Calculated properties

Task: estimate the DFT-r2SCAN result for Ca2Co2As2N (space group No. 12).
Answer: N_3d(EF) of Ca in states/(eV·Ca atom) 0.14, N_3d(EF) of Co in states/(eV·Co atom) 0.70, N_4s(EF) of As in states/(eV·As atom) 0.018, N_4p(EF) of As in states/(eV·As atom) 0.28 and N_2p(EF) of N in states/(eV·N atom) 0.22

Task: estimate the DFT-r2SCAN result for orthorhombic langbeinite-type Tl2Cd2(SO4)3.
Answer: electron occupation of the 3p subshell per sulfur atom 1.2, centroid of the occupied S 3p PDOS (E_VBM = 0) -6.04 eV, electron occupation of the 2p subshell per oxygen atom 4.9 and centroid of the occupied O 2p PDOS (E_VBM = 0) -2.80 eV

Task: estimate the DFT-r2SCAN result for NiRhIr2 (space group No. 25) (remark: metallic, and in good metals electrons carry most of the heat).
Answer: Pugh's ratio B/G 1.82, longitudinal sound velocity 5.54 km/s, S-wave velocity VS 3.12 km/s, average elastic wave velocity vm 3.47 km/s, θD 436 K and minimum phonon thermal conductivity 1.2 W/(m K)

Task: estimate the DFT-r2SCAN result for Pt12GaSn3 (space group No. 123).
Answer: electronic DOS at the Fermi energy 0.35 per eV per atom

Q: What does DFT-r2SCAN give for Ba2PtIn7 (space group No. 115)?
A: The ε2^inter(3 eV) is 10 and the ε2^inter(5 eV) is 5.1.

Task: estimate the r²SCAN+SOC result for C12H11BrO4S (space group No. 2).
Answer: valence-band spin splitting 0.00 meV, linear-in-k valence-band spin-splitting parameter 0.00 eV Å, spin splitting of the conduction band 0.00 meV and spin-splitting strength α in the conduction band 0.00 eV Å

Q: What does DFT-r2SCAN give for Li4NCl (space group R-3m)?
A: The mean atoms-in-molecules (AIM) charge on Li is 0.86 e, the mean atoms-in-molecules (AIM) charge on N is -2.49 e and the mean atoms-in-molecules (AIM) charge on Cl is -0.97 e.

Q: What does DFT-r2SCAN give for YHfPd6 (space group No. 123)?
A: The electron occupation of the 4d subshell per yttrium atom is 2.0, the centroid of the occupied Y 4d PDOS (EF = 0) is -2.83 eV, the electron occupation of the 5d subshell per hafnium atom is 2.7, the centroid of the occupied Hf 5d PDOS (EF = 0) is -3.22 eV, the electron occupation of the 4d subshell per palladium atom is 9.3 and the centroid of the occupied Pd 4d PDOS (EF = 0) is -2.95 eV.

Q: What does r²SCAN+U give for scheelite-type YCrO4?
A: The Vzz(O) is 5.22 ×10²¹ V/m², the O quadrupolar asymmetry parameter ηQ is 0.68, the absolute value of eQV_zz/h at the oxygen nucleus is 3.23 MHz and the highest O NQR frequency is 0.902 MHz.

Task: estimate the DFT-r2SCAN result for Cs2Ca2NpO6 (space group No. 12).
Answer: average volume per atom 19.6 Å^3/atom

Task: estimate the r²SCAN+rVV10 result for BiSc3Te2 (space group No. 71).
Answer: stiffness coefficient c11 114 GPa, stiffness coefficient c12 20.2 GPa, stiffness coefficient c13 70.1 GPa, stiffness coefficient c22 166 GPa, stiffness coefficient c23 19.7 GPa and stiffness coefficient c33 114 GPa

Q: What does r²SCAN+rVV10 give for BTe (space group No. 166)?
A: The calculated direct band gap is 2.66 eV and the calculated E_gap with SO coupling is 1.40 eV.